Relaxed structures from a DFT study of the reaction O-H* + TiCp(NMe2)3 → O-Ti(C5H5)(NMe2)2* + HNMe2 (first ligand exchange) on α-cristobalite SiO2(101) with 4.9 single silanols per nm²

They can include metastable forms, forms that only their symmetry keeps from distorting, and reference structures, such as a clean host or a free molecule. Many lattices were held, and may come from another functional. Learned potentials proposed many of the starting structures, and made any amorphous part.

A slab (11 C, 39 H, 3 N, 64 O, 32 Si and 1 Ti atoms), relaxed in r2SCAN+rVV10 with the first 40 atoms held:
150
Lattice="12.8567 0 0 -2.0524 12.6918 0 0 0 27.5" pbc="T T F"
H 7.08 2.814 6
H 3.353 5.987 6
H -0.375 9.16 6
H 8.755 12.333 6
H 1.73 0.184 6.474
H 10.859 3.357 6.474
H 7.132 6.53 6.474
H 3.405 9.703 6.474
O 5.86 1.102 7.332
O 2.133 4.275 7.332
O 11.262 7.448 7.332
O 7.535 10.621 7.332
Si 6.589 2.542 7.355
Si 2.862 5.715 7.355
Si -0.866 8.888 7.355
Si 8.264 12.061 7.355
Si 2.254 0.295 7.843
O 9.267 0.518 7.773
Si 11.383 3.467 7.843
O 5.539 3.691 7.773
Si 7.656 6.64 7.843
O 1.812 6.864 7.773
Si 3.929 9.813 7.843
O 10.941 10.037 7.773
O 0 2.816 7.898
O 9.129 5.989 7.898
O 5.402 9.162 7.898
O 1.675 12.335 7.898
Si 5.232 0.017 8.345
O 2.383 1.84 8.29
Si 1.505 3.19 8.345
O 11.512 5.013 8.29
Si 10.634 6.363 8.345
O 7.785 8.186 8.29
Si 6.907 9.536 8.345
O 4.058 11.358 8.29
O 7.806 2.577 8.414
O 4.078 5.75 8.414
O 0.351 8.923 8.414
O 9.481 12.096 8.414
Si 1.645 8.064 8.849
Si 9.102 1.716 8.859
O 10.407 2.672 8.867
Si 5.378 4.897 8.861
O 6.687 5.843 8.866
O 2.954 9.012 8.868
Si 10.785 11.24 8.854
O -0.775 12.201 8.864
O 5.26 0.671 9.814
O 1.529 3.813 9.834
O 10.643 6.997 9.828
O 6.971 10.15 9.828
O 1.375 7.484 10.331
O 8.894 1.145 10.359
O 5.17 4.4 10.389
O 10.637 10.677 10.363
O -0.008 2.186 11.23
O 5.446 8.535 11.245
O 1.74 11.684 11.208
Si 4.596 0.405 11.253
Si 0.832 3.573 11.262
O 9.2 5.33 11.261
Si 9.973 6.758 11.271
Si 6.258 9.943 11.257
O 5.266 11.187 11.49
O 3.568 1.619 11.569
O -0.163 4.8 11.588
O 8.952 7.963 11.607
Si 9.303 1.327 11.915
Si 5.599 4.61 11.94
Si 1.889 7.683 11.851
Si 11.074 10.914 11.907
O 3.358 7.046 11.996
O 10.795 0.757 12.185
O 7.073 4.002 12.186
O 2.03 9.246 12.23
O -0.31 10.343 12.237
O 9.397 2.897 12.311
O -1.71 12.487 12.281
O 5.738 0.415 12.384
Si 12.339 1.155 12.379
O 1.969 3.537 12.417
Si 8.634 4.318 12.401
O 5.694 6.155 12.416
O 11.136 6.778 12.395
Si 4.849 7.542 12.388
O 7.406 9.928 12.405
Si 1.266 10.659 12.382
Si 3.328 2.712 12.736
Si -0.402 5.911 12.743
O 0.865 6.91 12.843
Si 8.755 9.1 12.753
O 9.996 10.136 12.823
Si 4.961 12.151 12.78
O 8.282 0.518 12.871
O 4.552 3.765 12.852
O -0.294 1.862 13.843
O 4.931 8.276 13.831
O 1.643 11.335 13.821
O 8.869 5.004 13.866
H 4.793 9.246 13.871
H 2.609 11.297 14.015
H 3.253 0.981 14.14
H 9.795 5.131 14.122
O 4.63 11.284 14.06
H 0.619 1.839 14.162
O 3.065 1.931 14.151
H -0.476 4.232 14.217
O -0.746 5.158 14.152
H 8.299 7.515 14.249
O 8.643 8.415 14.222
H 6.895 2.389 14.267
H 9.273 2.114 14.896
H 7.556 12.556 14.891
H 8.063 10.864 14.997
C 6.725 2.581 15.334
H 5.661 11.297 15.291
H 5.674 2.394 15.543
H 6.937 3.644 15.51
H 4.9 0.407 15.581
C 7.657 11.707 15.563
H 6.708 9.275 15.912
C 8.987 2.181 15.953
N 7.601 1.748 16.139
N 6.334 11.345 16.119
H 9.098 3.231 16.257
H 3.52 10.651 16.329
H 8.352 11.95 16.372
H 9.686 1.577 16.535
C 5.157 0.115 16.587
C 6.417 9.986 16.692
C 3.473 11.51 16.984
H 5.457 9.681 17.106
Ti 7.461 0.232 17.255
H 7.176 9.959 17.479
C 5.271 0.969 17.711
H 5.084 2.033 17.725
C 3.809 11.551 18.359
H 8.887 2.611 18.541
N 8.69 0.523 18.692
C 5.7 0.189 18.812
H 4.149 10.716 18.957
C 9.128 1.797 19.224
H 6.516 11.187 19.258
H 10.214 1.8 19.4
C 6.869 12.147 19.643
H 5.896 0.55 19.813
H 7.944 12.038 19.853
H 8.64 2.007 20.189
H 6.361 12.337 20.603

A slab (11 C, 39 H, 3 N, 64 O, 32 Si and 1 Ti atoms), relaxed in r2SCAN+rVV10 with the first 40 atoms held:
150
Lattice="12.8567 0 0 -2.0524 12.6918 0 0 0 27.5" pbc="T T F"
H 7.08 2.814 6
H 3.353 5.987 6
H -0.375 9.16 6
H 8.755 12.333 6
H 1.73 0.184 6.474
H 10.859 3.357 6.474
H 7.132 6.53 6.474
H 3.405 9.703 6.474
O 5.86 1.102 7.332
O 2.133 4.275 7.332
O 11.262 7.448 7.332
O 7.535 10.621 7.332
Si 6.589 2.542 7.355
Si 2.862 5.715 7.355
Si -0.866 8.888 7.355
Si 8.264 12.061 7.355
Si 2.254 0.295 7.843
O 9.267 0.518 7.773
Si 11.383 3.467 7.843
O 5.539 3.691 7.773
Si 7.656 6.64 7.843
O 1.812 6.864 7.773
Si 3.929 9.813 7.843
O 10.941 10.037 7.773
O 0 2.816 7.898
O 9.129 5.989 7.898
O 5.402 9.162 7.898
O 1.675 12.335 7.898
Si 5.232 0.017 8.345
O 2.383 1.84 8.29
Si 1.505 3.19 8.345
O 11.512 5.013 8.29
Si 10.634 6.363 8.345
O 7.785 8.186 8.29
Si 6.907 9.536 8.345
O 4.058 11.358 8.29
O 7.806 2.577 8.414
O 4.078 5.75 8.414
O 0.351 8.923 8.414
O 9.481 12.096 8.414
Si 10.782 11.241 8.847
Si 9.105 1.719 8.856
O 10.409 2.674 8.866
Si 5.377 4.894 8.861
O 6.684 5.844 8.866
Si 1.645 8.067 8.851
O 2.957 9.012 8.869
O -0.772 12.195 8.866
O 5.299 0.643 9.827
O 1.53 3.834 9.82
O 10.682 6.981 9.828
O 6.913 10.143 9.848
O 10.585 10.669 10.344
O 8.912 1.147 10.354
O 5.171 4.363 10.379
O 1.376 7.527 10.35
O 0.069 2.132 11.194
Si 0.855 3.548 11.249
O 9.208 5.294 11.226
O 1.81 11.592 11.167
Si 4.635 0.329 11.259
Si 9.995 6.713 11.255
O 5.496 8.438 11.263
Si 6.278 9.864 11.309
O 3.581 1.518 11.574
O -0.165 4.745 11.606
O 8.975 7.926 11.553
O 5.25 11.038 11.713
Si 9.368 1.328 11.898
Si 5.62 4.511 11.932
Si 1.889 7.667 11.877
Si 11.072 10.87 11.873
O 3.357 7.019 11.986
O 10.856 0.74 12.134
O 7.107 3.928 12.146
O -0.307 10.258 12.092
O 9.467 2.892 12.308
Si 1.238 10.625 12.341
O -1.672 12.431 12.278
O 5.751 0.31 12.421
Si 12.402 1.119 12.356
O 2.024 3.534 12.366
Si 8.658 4.285 12.38
O 5.687 6.052 12.429
O 11.14 6.727 12.397
Si 4.866 7.441 12.379
O 2.039 9.215 12.351
O 7.447 9.845 12.432
Si 3.327 2.64 12.713
Si 8.807 9.018 12.741
O 8.342 0.516 12.835
O 4.597 3.636 12.838
Si -0.4 5.861 12.758
O 0.867 6.866 12.844
O 10.031 10.073 12.812
Si 5.032 12.165 12.881
O -0.217 1.844 13.802
O 8.862 5.01 13.83
O 4.959 8.15 13.845
O 1.417 11.415 13.763
H 4.64 9.063 13.908
H 0.696 1.801 14.129
O 2.942 1.876 14.103
H 2.32 11.472 14.116
H 3.209 0.946 14.159
H 9.771 5.023 14.167
O -0.734 5.122 14.17
H 8.56 7.311 14.156
O 8.729 8.262 14.169
H -0.459 4.199 14.254
O 4.825 11.496 14.306
H 6.019 1.822 14.433
H 6.321 10.017 14.923
H 2.66 9.413 15.047
H 7.418 12.044 14.964
H 7.531 1.226 15.149
H 8.606 10.726 15.11
C 6.524 1.585 15.379
C 7.764 11.228 15.6
N 6.649 10.293 15.844
H 6.634 2.532 15.926
H 6.77 8.185 15.968
C 2.95 9.782 16.022
H 4.116 1.919 16.125
N 5.766 0.608 16.156
Ti 4.625 11.601 16.348
H 1.511 11.429 16.362
H 4.643 8.459 16.545
C 7.097 9.057 16.533
H 8.108 11.645 16.544
H 8.185 9.022 16.596
C 2.343 10.843 16.721
C 4.665 1.275 16.821
C 3.996 9.277 16.819
H 3.962 0.571 17.262
H 6.683 8.986 17.54
H 5.032 1.925 17.632
H 7.16 1.724 17.678
N 5.829 12.424 17.693
C 4.034 10.019 18.019
C 3.015 10.996 17.959
H 6.922 10.689 18.237
C 7.655 1.017 18.332
H 8.613 1.461 18.641
C 6.695 11.686 18.594
H 2.803 11.734 18.72
H 7.649 12.216 18.747
H 4.725 9.878 18.838
H 7.048 0.917 19.251
H 6.236 11.587 19.594

A slab (11 C, 39 H, 3 N, 64 O, 32 Si and 1 Ti atoms), relaxed in r2SCAN+rVV10 with the first 40 atoms held:
150
Lattice="12.8567 0 0 -2.0524 12.6918 0 0 0 27.5" pbc="T T F"
H 7.08 2.814 6
H 3.353 5.987 6
H -0.375 9.16 6
H 8.755 12.333 6
H 1.73 0.184 6.474
H 10.859 3.357 6.474
H 7.132 6.53 6.474
H 3.405 9.703 6.474
O 5.86 1.102 7.332
O 2.133 4.275 7.332
O 11.262 7.448 7.332
O 7.535 10.621 7.332
Si 6.589 2.542 7.355
Si 2.862 5.715 7.355
Si -0.866 8.888 7.355
Si 8.264 12.061 7.355
Si 2.254 0.295 7.843
O 9.267 0.518 7.773
Si 11.383 3.467 7.843
O 5.539 3.691 7.773
Si 7.656 6.64 7.843
O 1.812 6.864 7.773
Si 3.929 9.813 7.843
O 10.941 10.037 7.773
O 0 2.816 7.898
O 9.129 5.989 7.898
O 5.402 9.162 7.898
O 1.675 12.335 7.898
Si 5.232 0.017 8.345
O 2.383 1.84 8.29
Si 1.505 3.19 8.345
O 11.512 5.013 8.29
Si 10.634 6.363 8.345
O 7.785 8.186 8.29
Si 6.907 9.536 8.345
O 4.058 11.358 8.29
O 7.806 2.577 8.414
O 4.078 5.75 8.414
O 0.351 8.923 8.414
O 9.481 12.096 8.414
Si 1.645 8.065 8.849
Si 9.102 1.716 8.859
O 10.407 2.672 8.865
Si 5.378 4.897 8.86
O 6.686 5.843 8.865
O 2.954 9.012 8.867
Si 10.785 11.24 8.854
O -0.776 12.202 8.863
O 5.261 0.674 9.811
O 1.529 3.814 9.833
O 10.642 6.999 9.827
O 6.967 10.154 9.826
O 1.374 7.487 10.332
O 8.894 1.141 10.357
O 5.171 4.395 10.386
O 10.64 10.676 10.364
O -0.006 2.186 11.229
O 5.449 8.536 11.244
O 1.75 11.682 11.207
Si 4.598 0.406 11.251
Si 0.834 3.573 11.262
O 9.202 5.333 11.264
Si 9.975 6.761 11.272
Si 6.259 9.945 11.258
O 5.266 11.186 11.499
O 3.565 1.616 11.565
O -0.161 4.801 11.587
O 8.957 7.967 11.61
Si 9.308 1.324 11.911
Si 5.603 4.604 11.937
Si 1.893 7.684 11.851
Si 11.081 10.915 11.907
O 3.362 7.045 11.987
O 10.8 0.751 12.176
O 7.078 3.997 12.181
O 2.036 9.245 12.235
O -0.303 10.345 12.236
O 9.406 2.897 12.299
O -1.702 12.489 12.277
O 5.743 0.425 12.38
Si 12.342 1.154 12.376
O 1.972 3.539 12.415
Si 8.639 4.314 12.398
O 5.699 6.152 12.406
O 11.142 6.78 12.392
Si 4.853 7.538 12.381
O 7.41 9.93 12.403
Si 1.273 10.661 12.383
Si 3.329 2.709 12.733
Si -0.399 5.911 12.743
O 4.555 3.761 12.848
O 0.87 6.907 12.842
Si 8.759 9.105 12.754
O 10.003 10.137 12.824
Si 4.962 12.159 12.784
O 8.287 0.52 12.873
O -0.298 1.86 13.842
O 4.937 8.266 13.828
O 1.649 11.343 13.819
O 8.869 4.991 13.867
H 4.788 9.233 13.873
H 2.616 11.314 14.012
H 3.25 0.977 14.134
O 3.067 1.928 14.148
H 9.794 5.129 14.123
O 4.621 11.303 14.069
H 0.611 1.826 14.173
H -0.469 4.237 14.227
O -0.744 5.16 14.152
O 8.648 8.426 14.226
H 6.829 2.375 14.286
H 8.265 7.542 14.262
H 9.243 2.056 14.859
H 7.567 12.486 14.908
H 8.034 10.785 15.06
H 5.633 11.295 15.302
C 6.72 2.606 15.354
H 6.995 3.661 15.486
H 4.85 0.503 15.638
H 5.673 2.481 15.62
C 7.638 11.649 15.6
C 8.985 2.141 15.921
H 6.634 9.25 15.946
N 7.591 1.753 16.145
N 6.297 11.328 16.14
H 9.136 3.189 16.214
H 3.44 10.717 16.326
H 8.324 11.895 16.416
H 9.679 1.519 16.491
C 5.124 0.184 16.632
C 6.333 9.968 16.715
C 3.422 11.564 16.997
H 5.353 9.682 17.095
Ti 7.444 0.241 17.262
H 7.063 9.925 17.528
C 5.275 1.013 17.77
H 5.108 2.081 17.808
C 3.782 11.573 18.367
H 8.985 2.599 18.487
N 8.691 0.525 18.685
C 5.706 0.204 18.849
H 4.113 10.719 18.943
C 9.206 1.785 19.178
H 10.296 1.737 19.322
H 6.43 11.211 19.299
C 6.85 12.157 19.649
H 7.924 11.993 19.821
H 5.923 0.541 19.853
H 8.76 2.036 20.154
H 6.39 12.394 20.623

A slab (11 C, 39 H, 3 N, 64 O, 32 Si and 1 Ti atoms), relaxed in r2SCAN+rVV10 with the first 40 atoms held:
150
Lattice="12.8567 0 0 -2.0524 12.6918 0 0 0 27.5" pbc="T T F"
H 7.08 2.814 6
H 3.353 5.987 6
H -0.375 9.16 6
H 8.755 12.333 6
H 1.73 0.184 6.474
H 10.859 3.357 6.474
H 7.132 6.53 6.474
H 3.405 9.703 6.474
O 5.86 1.102 7.332
O 2.133 4.275 7.332
O 11.262 7.448 7.332
O 7.535 10.621 7.332
Si 6.589 2.542 7.355
Si 2.862 5.715 7.355
Si -0.866 8.888 7.355
Si 8.264 12.061 7.355
Si 2.254 0.295 7.843
O 9.267 0.518 7.773
Si 11.383 3.467 7.843
O 5.539 3.691 7.773
Si 7.656 6.64 7.843
O 1.812 6.864 7.773
Si 3.929 9.813 7.843
O 10.941 10.037 7.773
O 0 2.816 7.898
O 9.129 5.989 7.898
O 5.402 9.162 7.898
O 1.675 12.335 7.898
Si 5.232 0.017 8.345
O 2.383 1.84 8.29
Si 1.505 3.19 8.345
O 11.512 5.013 8.29
Si 10.634 6.363 8.345
O 7.785 8.186 8.29
Si 6.907 9.536 8.345
O 4.058 11.358 8.29
O 7.806 2.577 8.414
O 4.078 5.75 8.414
O 0.351 8.923 8.414
O 9.481 12.096 8.414
Si 9.106 1.721 8.853
O 10.409 2.675 8.865
Si 5.377 4.891 8.851
O 6.68 5.847 8.866
Si 1.648 8.065 8.854
O 2.954 9.017 8.867
Si 10.782 11.239 8.856
O -0.774 12.195 8.865
O 5.262 0.663 9.818
O 1.531 3.824 9.828
O 10.673 7.02 9.815
O 6.898 10.152 9.84
O 5.171 4.296 10.34
O 1.427 7.493 10.349
O 8.92 1.164 10.358
O 10.601 10.677 10.363
O 0.066 2.164 11.245
O 9.171 5.364 11.178
Si 9.974 6.772 11.239
O 1.756 11.669 11.217
Si 4.585 0.402 11.252
Si 0.86 3.577 11.269
O 5.433 8.551 11.334
Si 6.241 9.955 11.303
O 3.545 1.601 11.568
O -0.16 4.785 11.597
O 8.965 7.987 11.563
O 5.269 11.201 11.629
Si 9.382 1.4 11.892
Si 5.643 4.52 11.872
Si 1.905 7.686 11.885
Si 11.063 10.883 11.904
O 7.126 3.926 12.11
O 3.366 7.044 12.097
O 10.844 0.775 12.164
O 5.755 6.087 12.228
O -0.316 10.293 12.165
O 9.519 2.973 12.254
Si 8.664 4.341 12.335
O 2.04 9.249 12.272
O -1.695 12.448 12.298
O 5.727 0.439 12.389
Si 12.393 1.141 12.393
O 2.015 3.583 12.404
O 11.118 6.762 12.383
Si 4.897 7.448 12.402
O 7.427 9.955 12.409
Si 1.242 10.647 12.375
Si 3.341 2.71 12.733
Si -0.415 5.904 12.743
Si 8.746 9.08 12.742
O 4.607 3.715 12.826
O 0.846 6.912 12.838
O 10.013 10.085 12.841
Si 5.019 12.312 12.794
O 8.319 0.659 12.852
O 8.882 5.08 13.778
O 1.507 11.361 13.823
O -0.243 1.845 13.852
O 5.014 8.006 13.918
O 3.04 1.947 14.146
H 9.783 5.026 14.132
O 8.455 8.315 14.148
H 2.42 11.302 14.148
H 3.262 1.005 14.171
H 0.66 1.803 14.197
O -0.775 5.168 14.153
H 8.676 7.374 14.188
H 5.898 8.218 14.24
O 4.714 11.619 14.208
H 6.959 2.546 14.345
H -0.443 4.269 14.276
H 7.809 11.391 14.634
H 9.358 2.549 15.026
H 5.362 11.656 14.992
H 9.779 0.319 15.329
C 6.741 2.649 15.418
H 5.728 2.287 15.584
H 6.762 3.727 15.643
H 6.629 9.604 15.565
C 7.708 11.951 15.576
H 4.807 0.451 15.938
C 9.014 2.584 16.072
N 7.718 1.931 16.216
H 8.59 11.72 16.192
H 8.941 3.648 16.348
N 6.469 11.585 16.264
C 6.48 10.151 16.507
H 3.599 10.695 16.562
H 9.769 2.11 16.698
C 5.218 0.152 16.891
H 5.554 9.808 16.967
H 7.317 9.859 17.161
C 3.611 11.55 17.223
Ti 7.612 0.332 17.284
C 5.435 0.993 18.011
H 5.221 2.052 18.06
C 4.113 11.583 18.543
N 8.975 0.687 18.588
H 7.814 11.482 18.596
H 8.247 2.631 18.905
C 6.016 0.21 19.034
H 4.561 10.756 19.078
C 7.778 12.39 19.2
H 10.859 0.078 19.306
C 8.922 1.905 19.368
H 9.918 2.368 19.441
H 6.322 0.562 20.01
H 7.432 12.115 20.212
H 8.574 1.72 20.399

A slab (11 C, 39 H, 3 N, 64 O, 32 Si and 1 Ti atoms), relaxed in r2SCAN+rVV10 with the first 40 atoms held:
150
Lattice="12.8567 0 0 -2.0524 12.6918 0 0 0 27.5" pbc="T T F"
H 7.08 2.814 6
H 3.353 5.987 6
H -0.375 9.16 6
H 8.755 12.333 6
H 1.73 0.184 6.474
H 10.859 3.357 6.474
H 7.132 6.53 6.474
H 3.405 9.703 6.474
O 5.86 1.102 7.332
O 2.133 4.275 7.332
O 11.262 7.448 7.332
O 7.535 10.621 7.332
Si 6.589 2.542 7.355
Si 2.862 5.715 7.355
Si -0.866 8.888 7.355
Si 8.264 12.061 7.355
Si 2.254 0.295 7.843
O 9.267 0.518 7.773
Si 11.383 3.467 7.843
O 5.539 3.691 7.773
Si 7.656 6.64 7.843
O 1.812 6.864 7.773
Si 3.929 9.813 7.843
O 10.941 10.037 7.773
O 0 2.816 7.898
O 9.129 5.989 7.898
O 5.402 9.162 7.898
O 1.675 12.335 7.898
Si 5.232 0.017 8.345
O 2.383 1.84 8.29
Si 1.505 3.19 8.345
O 11.512 5.013 8.29
Si 10.634 6.363 8.345
O 7.785 8.186 8.29
Si 6.907 9.536 8.345
O 4.058 11.358 8.29
O 7.806 2.577 8.414
O 4.078 5.75 8.414
O 0.351 8.923 8.414
O 9.481 12.096 8.414
Si 9.106 1.721 8.852
O 10.409 2.676 8.864
Si 5.376 4.89 8.851
O 6.679 5.847 8.865
Si 1.649 8.065 8.854
O 2.954 9.017 8.866
Si 10.782 11.238 8.856
O -0.774 12.196 8.865
O 5.262 0.664 9.817
O 1.53 3.825 9.828
O 10.673 7.021 9.814
O 6.894 10.155 9.839
O 5.172 4.295 10.338
O 1.431 7.491 10.348
O 8.92 1.163 10.357
O 10.601 10.675 10.361
O 0.063 2.17 11.246
O 9.171 5.368 11.178
Si 9.974 6.776 11.239
O 1.752 11.676 11.216
Si 4.583 0.407 11.251
Si 0.859 3.582 11.269
O 5.433 8.554 11.333
Si 6.239 9.959 11.304
O 3.547 1.609 11.565
O -0.159 4.792 11.596
O 8.966 7.992 11.561
O 5.265 11.201 11.637
Si 9.382 1.402 11.891
Si 5.645 4.521 11.87
Si 1.908 7.69 11.885
Si 11.064 10.885 11.902
O 7.127 3.926 12.109
O 3.368 7.048 12.103
O 10.843 0.776 12.163
O 9.52 2.975 12.249
O 5.758 6.089 12.22
O -0.315 10.295 12.165
Si 8.665 4.343 12.333
O 2.043 9.254 12.265
O -1.694 12.451 12.29
O 5.725 0.443 12.389
Si 12.393 1.143 12.392
O 2.015 3.587 12.404
O 11.118 6.767 12.383
Si 4.901 7.45 12.402
O 7.427 9.96 12.407
Si 1.242 10.65 12.373
Si 3.341 2.715 12.732
Si -0.414 5.91 12.742
Si 8.746 9.085 12.74
O 4.607 3.721 12.827
O 0.847 6.919 12.838
O 10.013 10.089 12.841
Si 5.016 12.317 12.798
O 8.318 0.662 12.852
O 8.882 5.08 13.777
O 1.511 11.36 13.822
O -0.242 1.84 13.854
O 5.029 8.003 13.918
O 3.04 1.95 14.144
H 9.781 5.022 14.135
O 8.449 8.32 14.145
H 2.425 11.302 14.145
H 3.273 1.011 14.173
H 0.66 1.794 14.201
O -0.773 5.177 14.154
H 8.685 7.384 14.193
H 5.918 8.202 14.236
O 4.707 11.634 14.217
H 6.968 2.519 14.343
H -0.428 4.285 14.288
H 7.779 11.431 14.616
H 5.354 11.673 15.002
H 9.347 2.593 15.056
H 9.762 0.348 15.34
C 6.727 2.618 15.412
H 5.724 2.225 15.56
H 6.711 3.696 15.634
H 6.616 9.624 15.56
C 7.693 11.975 15.569
H 4.779 0.431 15.999
C 8.991 2.619 16.099
N 7.712 1.932 16.229
H 8.585 11.732 16.166
N 6.466 11.6 16.271
H 8.888 3.681 16.374
C 6.484 10.165 16.507
H 3.597 10.685 16.623
H 9.752 2.162 16.731
C 5.209 0.142 16.946
H 5.567 9.819 16.981
H 7.333 9.872 17.145
Ti 7.612 0.337 17.305
C 3.614 11.544 17.279
C 5.438 0.991 18.057
H 5.217 2.049 18.103
H 7.902 11.52 18.526
N 8.996 0.69 18.584
C 4.133 11.587 18.593
H 8.209 2.601 18.962
C 6.036 0.217 19.077
H 4.592 10.766 19.127
C 7.869 12.423 19.138
H 10.94 0.147 19.186
C 8.934 1.897 19.38
H 9.913 2.401 19.406
H 6.353 0.577 20.046
H 7.592 12.13 20.165
H 8.648 1.688 20.425

A slab (11 C, 39 H, 3 N, 64 O, 32 Si and 1 Ti atoms), relaxed in r2SCAN+rVV10 with the first 40 atoms held:
150
Lattice="12.8567 0 0 -2.0524 12.6918 0 0 0 27.5" pbc="T T F"
H 7.08 2.814 6
H 3.353 5.987 6
H -0.375 9.16 6
H 8.755 12.333 6
H 1.73 0.184 6.474
H 10.859 3.357 6.474
H 7.132 6.53 6.474
H 3.405 9.703 6.474
O 5.86 1.102 7.332
O 2.133 4.275 7.332
O 11.262 7.448 7.332
O 7.535 10.621 7.332
Si 6.589 2.542 7.355
Si 2.862 5.715 7.355
Si -0.866 8.888 7.355
Si 8.264 12.061 7.355
Si 2.254 0.294 7.843
O 9.266 0.518 7.774
Si 11.383 3.467 7.843
O 5.539 3.691 7.774
Si 7.656 6.64 7.843
O 1.812 6.864 7.774
Si 3.929 9.813 7.843
O 10.942 10.037 7.774
O 0 2.816 7.898
O 9.129 5.989 7.898
O 5.402 9.162 7.898
O 1.675 12.335 7.898
Si 5.232 0.017 8.345
O 2.383 1.84 8.29
Si 1.505 3.19 8.345
O 11.512 5.013 8.29
Si 10.634 6.363 8.345
O 7.785 8.186 8.29
Si 6.907 9.536 8.345
O 4.058 11.358 8.29
O 7.806 2.577 8.414
O 4.078 5.75 8.414
O 0.351 8.923 8.414
O 9.48 12.096 8.414
Si 9.102 1.719 8.849
Si 5.381 4.895 8.848
O 10.41 2.669 8.867
O 6.681 5.852 8.865
Si 1.649 8.063 8.852
O 2.953 9.018 8.868
Si 10.777 11.24 8.851
O -0.772 12.189 8.869
O 5.249 0.629 9.84
O 1.557 3.805 9.837
O 10.685 7.013 9.82
O 6.927 10.169 9.832
O 8.869 1.15 10.341
O 5.217 4.313 10.343
O 1.438 7.464 10.337
O 10.545 10.687 10.352
O 0.155 2.091 11.246
O 9.285 5.286 11.2
Si 4.633 0.384 11.312
Si 0.918 3.519 11.287
Si 10.04 6.717 11.261
O 5.486 8.514 11.265
Si 6.288 9.92 11.291
O 1.802 11.657 11.323
O -0.136 4.698 11.62
O 8.995 7.892 11.624
O 3.628 1.599 11.668
O 5.288 11.13 11.663
Si 9.429 1.326 11.849
Si 5.731 4.536 11.863
Si 1.95 7.635 11.863
Si 11.076 10.829 11.873
O 10.894 0.661 11.954
O 3.428 7.015 12.044
O -0.311 10.184 12
O 7.201 3.911 12.098
O 5.848 6.102 12.237
Si 12.407 1.067 12.348
O 9.586 2.884 12.255
Si 8.752 4.264 12.346
O 2.048 9.191 12.277
O 5.817 0.418 12.415
O 2.068 3.554 12.425
O 11.205 6.728 12.386
Si 4.95 7.441 12.36
O 7.469 9.893 12.399
Si 1.215 10.578 12.384
O -1.666 12.373 12.358
Si -0.349 5.837 12.75
Si 3.427 2.756 12.788
O 4.686 3.769 12.821
O 0.935 6.816 12.828
Si 8.781 9.023 12.763
O 10.058 10.018 12.841
Si 5.095 12.269 12.806
O 8.421 0.569 12.856
O 12.493 1.845 13.776
O 8.971 4.973 13.803
O 5.028 8.073 13.855
O 1.372 11.221 13.851
H 9.879 4.94 14.139
O -0.701 5.123 14.175
H 5.902 8.299 14.196
O 8.507 8.315 14.203
O 3.215 2.13 14.272
H -0.385 4.215 14.28
H 8.686 7.367 14.253
O 4.944 11.63 14.288
H -0.094 8.588 14.394
H 4.2 11.029 14.411
H -0.073 1.334 14.546
H 3.939 1.596 14.612
H 1.005 10.728 14.664
H 1.849 0.183 14.793
H 10.729 11.008 14.979
H 2.3 8.872 15.075
C -0.305 8.794 15.454
H -1.341 9.123 15.531
C 1.211 0.013 15.65
C -1.842 11.702 15.757
H 2.121 12.412 15.784
H -0.217 7.837 15.988
N 0.623 9.784 16.006
C 1.961 9.196 16.071
H 2.679 9.918 16.464
H 1.982 8.304 16.715
C 2.456 12.649 16.799
C 1.259 0.716 16.878
H 4.468 1.051 16.943
H 3.514 12.354 16.865
H 1.927 1.533 17.11
C 10.468 11.77 17.051
Ti -0.017 11.184 17.276
H 9.696 11.122 17.442
C 0.316 0.127 17.749
N 1.659 11.948 17.787
H 1.327 9.271 18.606
H 0.138 0.422 18.773
N -0.516 10.272 18.882
H -0.014 8.221 19.11
C 2.133 12.21 19.128
C 0.431 9.221 19.228
H 3.18 11.891 19.245
H 4.15 0.595 19.362
H 10.514 11.045 19.587
H 10.696 9.29 19.766
C -1.628 10.253 19.803
H 1.522 11.682 19.861
H 0.75 9.318 20.278
H -1.278 10.384 20.839
